{"compound": "cubic MgO₂V", "space_group": "Fd-3m, #227", "method": "r²SCAN", "ferromagnetic stabilization energy relative to the lowest competing magnetic order [meV per magnetic atom]": -315}